First-principles data

Within DFT (PBEsol), P21/c ZrO2 with 6.25% of the cations replaced by Gd, charge-balanced by O vacancies at 1.56% site concentration (zero external stress, random alloy modelled by one Zr30Gd2O63 SQS) (remark: not checked against measurements) is found to have a tr(ε_∞)/3 of 5.20.